Simulation summary

crystal	space group	theory	remark	energy of mixing from Ba4SSe3 and Sr4SSe3 in the Pmmm structure [meV/atom]
Sr2Ba2SSe3	Pmmm, #47	HSE06 hybrid DFT	doubtful: it includes the strain energy of another functional's geometry	24.75